Calculated properties

loss of one H atom from adsorbed CHNH to the Al/Ru-terminated RuAl(110) surface, leaving HCN* and H*
functional: rev-vdW-DF2
remark: not checked against measurements
ΔE$_{rxn}$ (species adsorbed separately): -0.33 eV

Ge(100)-(2×1)-H phase with all dimers doubly occupied as H–Ge–Ge–H, band of the N-C stretch of CH2 bonded to C and N (mixed with the N-C stretch of CH3 bonded to N; the higher in wavenumber of 2 such; one mode per cell) at the reacting site after the step Ge-H* + Hf(NEtMe)4 → Ge-NEtMe* + HfH(NEtMe)3, lateral cell size 1.3 nm²
functional: PBEsol
remark: not checked against measurements; the product may have lower forms; rough, from few k-points
sum of the two in-plane components of the infrared intensity per cell: 180 km/mol

scission of surface-bound CCN into surface-bound CN and a carbon adatom on the Ni/Si termination of NiSi(111)
functional: harmonic transition-state theory on optB88-vdW//rev-vdW-DF2
remark: the same calculation in rev-vdW-DF2 missed its lab check on barriers; the surface itself rearranges
log10 of the reverse rate coefficient in s⁻¹ per surface site at 300 °C, for unit coverages of the reacting species: 1.7

shorted MIM capacitor with a wurtzite Al$_{0.67}$Sc$_{0.33}$N(0001) dielectric and Mo(110) electrodes, 8 cation planes thick, ordered alloy with zigzag chains of the rarer cation, bcc Mo strained to fit the film, abrupt single-domain model, with 1/3 N removed and 1/3 O added for each outermost cation at its top interface, polarized away from the top interface
functional: TASK on r2SCAN+rVV10 geometries
remark: not checked against measurements
electric field across the film thickness (negative when opposing the polarisation): 2.3 MV/cm

a-SiO$_{2}$ with surface Si–CH$_{3}$ groups (4.1 nm⁻²), recoil ejection of Si from the surface, Si bonded to 4 O atoms of the slab and 5.60 Å lower than the highest atom, initial velocity along the outward normal, 1.45 nm² supercell, T = 0 K
functional: r2SCAN molecular dynamics
remark: not checked against measurements; it probably has to squeeze past another atom; a learned potential made the glass
minimum recoil energy for ejection: 27.5 eV
ratio of the threshold recoil energy T$_{th}$ to the fixed-atom removal energy E$_{rem}$: 1.29

TiN(111), with a full layer of NH in the places of the next N, band of the antisymmetric Ti-N stretch of N bonded to Mo and three Ti (mixed with the antisymmetric Ti-N stretch of NH bonded to three Ti; Mo-Cl stretch of Cl bonded to Mo; one mode per cell) at the reacting site after the step N-H* + MoO2Cl2 → N-MoO2Cl* + HCl, 0.9 nm² cell
functional: r2SCAN+rVV10
remark: not checked against measurements; an idealized termination; the product may have lower forms; less sure, as it couples to atoms that were held
per-cell infrared absorption intensity for light polarized normal to the surface: 6.2 km/mol

BaF2 (Fm-3m), fluorite-type structure, in shear on (001) along [110], other stresses relaxed
functional: r2SCAN
remark: past the first instability in r2SCAN
minimum acoustic wave modulus ρv_min² (24.5% shear strain): 5.0 GPa

in-plane migration of the substitutional Ti plus Rh-site vacancy pair along the Σ3 (111)[1$\bar{1}$0] symmetric tilt boundary of RhAl with the CsCl structure
functional: RPBE
remark: not checked against measurements; a path might leave an antisite behind; not relaxed in its magnetic state
migration barrier along [1$\bar{1}$0]: 2.12 eV
migration barrier along [11$\bar{2}$]: 2.12 eV
excess migration barrier over bulk for the easiest direction: -1.29 eV
migration barrier in the easiest direction minus the bulk's, plus the segregation energy: -2.86 eV

ruthenium dioxide (RuO$_{2}$) (#136), P bound to the O vacancy, 3 O neighboring P, with off-lattice displacement of host Ru
functional: r2SCAN
remark: not checked against measurements; run without spin, though r2SCAN would give the crystal moments
interstitial P–vacancy binding energy without zero-point correction (positive = attractive): 2.03 eV
ZPE-corrected binding energy of interstitial phosphorus to the vacancy (positive for attraction): 2.04 eV

sapphire (alumina), lanthanum–oxygen defect pair (La$_{Al}$–O$_{i}$), charge -1, spin 1/2, about C1 symmetry, nucleus: La with 10 O at 2.16 to 2.97 Å, part of the defect, 2.44 Å from the atom with the most spin
functional: DD-PBE0 on HSE06 geometries
remark: this charge is never the stable one; the isotropic part lacks core polarization
isotropic HFCC for lanthanum-139: -2.29 MHz
axial component T of the ¹³⁹La A-tensor (A∥ = a$_{iso}$ + 2T): 4.12 MHz

tetragonal (P4mm) PbZr$_{0.5}$Ti$_{0.5}$O$_{3}$(001) sandwiched between short-circuited Au(001) electrodes, 17 cation layers thick, (Zr,Ti)O$_{2}$-terminated, ordered alloy, fcc Au electrodes strained to the film, abrupt single-domain model
functional: r2SCAN+rVV10
remark: the same calculation in HSE06 missed its lab check; sensitive to the k-mesh
φ$_{Bn}$ at the interface where P points from the electrode into the film: 2.05 eV
n-type SBH (polarization into the interface): 0.83 eV
hole SBH at the interface on the tail side of the polarization vector: 0.77 eV
E$_{F}$ − E$_{V}$ at the interface that the polarisation points towards: 1.98 eV

Si-O bond breaking by aqueous F⁻ etchant in the SiF$_{3}$-OZr(OH)$_{3}$ cluster model of Zr silicate, explicit solvation by 3 further H2O, 1 mol dm⁻³ etchant, associative mechanism as an alternative to the lowest route found
functional: ωB97M-V/SMD//B3LYP-D4
remark: this method missed its lab check; the metal has fewer neighbors than in many solids, so may react far more easily than its film; the metal may hold too few waters; forms with a further bridge, which can be much lower, were left out
Gibbs energy of activation at 25 °C taken as the largest increase from the reactants or any preceding minimum: 51.1 kJ mol⁻¹

amorphous SnO$_{2}$ with one added Ni atom, ε$_{F}$ = E$_{g}$/2, referenced to the VBM
functional: PBEsol on r2SCAN geometries
remark: not checked against measurements; a learned potential made the glass
energetically favored charge state: 3 e

Cl adsorbed on Si-terminated NbSi$_{2}$(10$\bar{1}$2), Cl at its most stable site, 1.0 atoms/nm²
functional: rev-vdW-DF2
remark: a host atom moved far off its site
maximum host-atom displacement Δr$_{max}$: 1.37 Å
energy cost of distorting the host lattice: 0.79 eV

N on O's site with added F near the interface of amorphous SiO2 on amorphous InGaZnO4, 6.5 Å into the amorphous InGaZnO4 from interface 1
functional: TASK
remark: one site in one model; includes a wider rearrangement of the stack; an unsure charge correction; its depth differs with its charge; the same calculation in HSE06 missed its lab check
ε(+3/-2) − E$_{VBM}$, a-InGaZnO$_{4}$: 1.28 eV

vitreous As$_{2}$Se$_{3}$, reaction As-Se + HCl → As-Cl + H-Se of one molecule with one As-Se bond, for one representative 2.41 Å As–Se bond, attacked As coordinated by 3 Se, leaving Se by 2 As, As–Se–As angle 93°
functional: rev-vdW-DF2 on r2SCAN+rVV10 geometries
remark: the same calculation in r2SCAN+rVV10 missed its lab check on reaction energies; a learned potential made the glass
reaction energy relative to the gas-phase molecule and the pristine glass (negative = exothermic): 0.36 eV

amorphous In-Ga oxide (In:Ga = 3:1), In atom (bonded to 5 O at 2.02 to 2.27 Å), defect-free, quenched sample 5
functional: LAK on r2SCAN geometries
remark: such values missed their lab check, which had only other elements; a learned potential made the glass
quadrupole coupling constant C_Q of ¹¹⁵In: -146 MHz

3-atom palladium cluster supported on the bare (10$\bar{1}$0) surface of wurtzite ZnO, no chemical reaction with the support
functional: r2SCAN+rVV10
remark: this method missed its lab check
energy of the heaped or upright form relative to the flat-lying form: 1.24 eV

zinc-blende Si$_{0.5}$Ge$_{0.5}$ (#216), silicon-site silver (AgSi), atomically ordered alloy, net magnetization 2 μB/cell (q = -1), 1 μB/cell (q = -2)
functional: DD-r2SCAN
remark: the spin is unsure; the carrier changes its orbital on the way; such barriers missed their lab check, and real ones can be far lower
nonradiative electron capture barrier in the Marcus approximation, charge state -1 before capture: 0.05 eV
nonradiative hole capture barrier in the Marcus approximation, charge state -2 before capture: 1.52 eV

cubic SiC (3C, F-43m) with 3.12% of the carbon atoms replaced by manganese (1.5×10²¹ cm⁻³), supercell with periodic neutral dopants, lattice constants from r2SCAN for the undoped host, m site, no spin-orbit
functional: LAK on r2SCAN geometries
remark: not checked against measurements; another form is close in energy, and other methods may prefer it
shift on doping of the fourth-lowest level into which the conduction band edge splits (minority spin): 0.338 eV
spectral weight of the fourth-lowest level into which the conduction band edge splits (minority spin): 42 %

amorphous InGaO_x (In/Ga = 1/2), Ga atom (neighbours O at 1.92, 1.94, 2.00 and 2.01 Å; H at 1.56 Å; nearest metal Ga at 2.89 Å; 1.56 Å from the defect) at interstitial H (charge -1; as H on metal; nearest metals Ga at 1.6 Å, In at 2.5 Å, Ga at 2.7 Å, Ga at 2.8 Å and In at 3.5 Å)
functional: LAK ΔSCF on r2SCAN geometries
remark: not checked against measurements; a learned potential made the glass; usually not the lowest form at this charge; includes a lasting rearrangement of the glass; without the cell's charged background, about 0.2 eV higher per unit of positive charge
Ga 2p core-level shift (CLS) from the mean Ga binding energy in the pristine film: -0.47 eV

pristine Rh(111), band of the rock of CH3 bonded to three Rh (2 modes per cell) at the reacting site after the step InMe3 → InMe2* + Me*, lateral cell size 1.0 nm²
functional: r2SCAN+rVV10
remark: such values missed their lab check in r2SCAN+rVV10; the product may have lower forms
intensity-weighted mean harmonic frequency: 462 cm^-1
harmonic frequency with H replaced by D: 344 cm^-1

hydroxyl-covered hexagonal La$_{2}$O$_{3}$(0001) bearing 10.0 OH groups per square nanometer, surface O atom (bonded to 2 La, and to Zr of the adsorbate; 0.3 Å below the adsorbate-free surface's top heavy atom) beside the adsorbed product of the step O-H* + Zr(NMe2)4 → O-Zr(NMe2)3* + HNMe2, surface coverage 0.83 nm⁻²
functional: r2SCAN+rVV10
remark: one of several forms of this termination; the surface is metastable, as it has a lower form; the product may have lower forms
minimum O–La bond length: 2.38 Å
O-La bond length (max): 2.41 Å
interatomic distance of the O-Zr bond (substrate to adsorbate): 2.00 Å

amorphous InZnO_x (In/Zn = 1/2), In atom (bonded to 5 O; to 6 O without the defect; 2.46 Å from the defect) at an O vacancy (charge +2; the missing O was bonded to 2 In and 2 Zn; nearest metals Zn at 1.9 Å, In at 1.9 Å, Zn at 2.0 Å, In at 2.5 Å and Zn at 3.0 Å)
functional: LAK on r2SCAN geometries
remark: such values missed their lab check, which had only other elements; a learned potential made the glass
quadrupole coupling constant C_Q of ¹¹⁵In: -193 MHz